Task: estimate the HSE06 result for ZnCd3Hg6S4Te6 in No. 6 (remark: doubtful: it includes the strain energy of another functional's geometry).
Answer: excess enthalpy over a mechanical mixture of R3m Cd2Hg3S2Te3 and R3m Zn2Hg3S2Te3 -7.592 meV per atom